Calculated properties

formula, case, functional, remark, result
reconstructed OH-terminated amorphous InGaZnO₄ surface with 3.4 HF/nm² added, "recoil ejection of ZnF from the surface, kick along the outward normal to the group ZnF as a whole with ligands that it shared with its neighbours, which has 3 Zn-O and 1 F-Zn bonds to the surface and whose Zn lies 1.29 Å below the highest atom, 1.16 nm² cell at 0 K, one trajectory after a recoil of 8.927 eV, the departing fragment being the kicked atoms with any ligands that hung on them, less any that have broken away", r2SCAN molecular dynamics, "may be off, as the trajectory didn't conserve energy well; a learned potential made the glass", kinetic energy of the departing fragment along the normal (at 11.8 fs) 8.26 eV; kinetic energy of the departing fragment along the normal (at 23.8 fs) 7.32 eV; kinetic energy of the departing fragment along the normal (at 35.8 fs) 6.24 eV; kinetic energy of the departing fragment along the normal (at 50.8 fs) 4.71 eV; kinetic energy of the departing fragment along the normal (at 67.3 fs) 3.15 eV; kinetic energy of the departing fragment along the normal (at 88.3 fs) 1.71 eV
"hydroxylated monoclinic HfO2(001), with 7.6 bridging OH per nm², then modified (OH replaced by Cl: 1.9 per nm²)", "recoil ejection of HfCl from the surface, kick along the outward normal to the group HfCl as a whole, which has 5 Hf-O bonds to the surface and whose Hf lies 2.25 Å below the highest atom, 1.06 nm² cell at 0 K, one trajectory after a recoil of 20.37 eV, the departing fragment being the kicked atoms with any ligands that hung on them, less any that have broken away", r2SCAN molecular dynamics, "may be off, as the trajectory didn't conserve energy well", kinetic energy of the departing fragment along the normal (at 301.93 fs) 2.12 eV
"Si₀.₅Ge₀.₅(100) with each dimer's Si capped by OH and its Ge by H, in an anti-aligned (alternating-side) pattern along the row", "recoil ejection of GeH from the surface, kick along the outward normal to the group GeH as a whole, which has 3 Ge-Si bonds to the surface and whose Ge lies 2.14 Å below the highest atom, 1.22 nm² cell at 0 K, one trajectory after a recoil of 8.597 eV, the departing fragment being the kicked atoms with any ligands that hung on them, less any that have broken away", r2SCAN molecular dynamics, -, kinetic energy of the departing fragment along the normal (at 11.8 fs) 7.58 eV; kinetic energy of the departing fragment along the normal (at 23.8 fs) 5.60 eV; kinetic energy of the departing fragment along the normal (at 37.3 fs) 3.63 eV; kinetic energy of the departing fragment along the normal (at 56.15 fs) 2.02 eV; kinetic energy of the departing fragment along the normal (at 81.43 fs) 1.07 eV; kinetic energy of the departing fragment along the normal (at 112.32 fs) 0.77 eV
"m-ZrO₂(1̄11) (bare, then O exchanged for 2 Br, 5.3/nm²)", "recoil ejection of ZrBr2 from the surface, kick along the outward normal to the group ZrBr2 as a whole, which has 2 Zr-O and 2 Zr-Br bonds to the surface and whose Zr lies 1.93 Å below the highest atom, 1.33 nm² cell at 0 K, one trajectory after a recoil of 12.04 eV, the departing fragment being the kicked atoms with any ligands that hung on them, less any that have broken away", r2SCAN molecular dynamics, "may be off, as the trajectory didn't conserve energy well", kinetic energy of the departing fragment along the normal (at 16.96 fs) 10.89 eV; kinetic energy of the departing fragment along the normal (at 34.95 fs) 8.97 eV; kinetic energy of the departing fragment along the normal (at 55.49 fs) 7.11 eV; kinetic energy of the departing fragment along the normal (at 79.11 fs) 6.57 eV; kinetic energy of the departing fragment along the normal (at 103.11 fs) 4.12 eV; kinetic energy of the departing fragment along the normal (at 132.22 fs) 3.43 eV
H/Mo(110) at a coverage of 7.2 atoms/nm², "recoil ejection of MoH from the surface, kick along the outward normal to the group MoH as a whole with ligands that it shared with its neighbours, which has 10 Mo-Mo, 1 Mo-H and 2 H-Mo bonds to the surface and whose Mo lies 1.11 Å below the highest atom, 0.84 nm² cell at 0 K, one trajectory after a recoil of 8.089 eV, the departing fragment being the kicked atoms with any ligands that hung on them, less any that have broken away", r2SCAN molecular dynamics, -, kinetic energy of the departing fragment along the normal (at 13.99 fs) 6.90 eV; kinetic energy of the departing fragment along the normal (at 27.19 fs) 5.90 eV; kinetic energy of the departing fragment along the normal (at 42.59 fs) 4.62 eV; kinetic energy of the departing fragment along the normal (at 60.13 fs) 3.43 eV; kinetic energy of the departing fragment along the normal (at 82.13 fs) 2.11 eV; kinetic energy of the departing fragment along the normal (at 110.73 fs) 1.18 eV
reconstructed OH-terminated amorphous SiO₂ surface with 0.7 HF/nm² added, "recoil ejection of Si(OH)2 from the surface, kick along the outward normal to the group Si(OH)2 as a whole, which has 2 Si-O bonds to the surface and whose Si lies 2.52 Å below the highest atom, 1.45 nm² cell at 0 K, one trajectory after a recoil of 16.64 eV, the departing fragment being the kicked atoms with any ligands that hung on them, less any that have broken away", r2SCAN molecular dynamics, a learned potential made the glass, kinetic energy of the departing fragment along the normal (at 7.54 fs) 14.39 eV; kinetic energy of the departing fragment along the normal (at 15.09 fs) 11.28 eV; kinetic energy of the departing fragment along the normal (at 24.29 fs) 8.03 eV; kinetic energy of the departing fragment along the normal (at 36.28 fs) 5.40 eV; kinetic energy of the departing fragment along the normal (at 48.28 fs) 4.40 eV; kinetic energy of the departing fragment along the normal (at 63.28 fs) 2.84 eV
single-layer MoS₂ in which S has been replaced by F at a density of 2.9 per square nanometre, "recoil ejection of MoF from the surface, kick along the outward normal to the group MoF as a whole with ligands that it shared with its neighbours, which has 3 Mo-S, 2 Mo-F and 1 F-Mo bonds to the surface and whose Mo lies 1.51 Å below the highest atom, 1.40 nm² cell at 0 K, one trajectory after a recoil of 11.29 eV, the departing fragment being the kicked atoms with any ligands that hung on them, less any that have broken away", r2SCAN molecular dynamics, -, kinetic energy of the departing fragment along the normal (at 13.73 fs) 7.83 eV; kinetic energy of the departing fragment along the normal (at 28.15 fs) 4.97 eV; kinetic energy of the departing fragment along the normal (at 46.95 fs) 4.10 eV; kinetic energy of the departing fragment along the normal (at 65.55 fs) 3.60 eV; kinetic energy of the departing fragment along the normal (at 88.39 fs) 3.19 eV; kinetic energy of the departing fragment along the normal (at 108.01 fs) 3.03 eV
"hydroxylated wurtzite ZnO(0001), with 5.6 bridging OH per nm²", "recoil ejection of Zn from the surface, kick along the outward normal to the Zn atom, which has 4 Zn-O bonds to the surface and lies 2.37 Å below the highest atom, 1.08 nm² cell at 0 K, one trajectory after a recoil of 12.24 eV, the departing fragment being the kicked atoms with any ligands that hung on them, less any that have broken away", r2SCAN molecular dynamics, -, kinetic energy of the departing fragment along the normal (at 91.23 fs) 2.48 eV; kinetic energy of the departing fragment along the normal (at 109.23 fs) 2.69 eV; kinetic energy of the departing fragment along the normal (at 127.23 fs) 2.04 eV
"rearranged form of fluorinated β-Ga2O3(010), with terminal F and bridging F", "recoil ejection of GaF from the surface, kick along the outward normal to the group GaF as a whole with ligands that it shared with its neighbours, which has 2 Ga-O, 3 Ga-F and 1 F-Ga bonds to the surface and whose Ga lies 1.57 Å below the highest atom, 1.37 nm² cell at 0 K, one trajectory after a recoil of 14.49 eV, the departing fragment being the kicked atoms with any ligands that hung on them, less any that have broken away", r2SCAN molecular dynamics, -, kinetic energy of the departing fragment along the normal (at 112.87 fs) 0.96 eV; kinetic energy of the departing fragment along the normal (at 143.93 fs) 2.20 eV; kinetic energy of the departing fragment along the normal (at 164.51 fs) 2.99 eV; kinetic energy of the departing fragment along the normal (at 185.03 fs) 2.08 eV; kinetic energy of the departing fragment along the normal (at 211.72 fs) 1.42 eV
"α-phase Al₂O₃(0001), bare before modification, O replaced by 2 F, 7.3 per nm²", "recoil ejection of AlF from the surface, kick along the outward normal to the group AlF as a whole, which has 1 Al-O and 2 Al-F bonds to the surface and whose Al lies 0.88 Å below the highest atom, 1.37 nm² cell at 0 K, one trajectory after a recoil of 8.51 eV, the departing fragment being the kicked atoms with any ligands that hung on them, less any that have broken away", r2SCAN molecular dynamics, -, kinetic energy of the departing fragment along the normal (at 8.84 fs) 6.90 eV; kinetic energy of the departing fragment along the normal (at 19.64 fs) 4.46 eV; kinetic energy of the departing fragment along the normal (at 33.35 fs) 2.09 eV; kinetic energy of the departing fragment along the normal (at 54.24 fs) 1.06 eV; kinetic energy of the departing fragment along the normal (at 77.17 fs) 0.95 eV; kinetic energy of the departing fragment along the normal (at 112.55 fs) 0.37 eV